PET-OMAD-S (machine-learned potential) gives monoclinic Zr2Nb2B3 (C2/m) a bulk modulus of 157 GPa.